Simulation summary

crystal  symmetry  system  method  frequency below which phonons contribute 50% of κ_L in 100 nm grains [cm-1]  frequency below which phonons contribute 90% of κ_L in 100 nm grains [cm-1]
Na₂TiO₃  #15  T = 300 K  r2SCAN  100  338
Li4SrN2  I41/amd  at 300 K  r2SCAN  159  406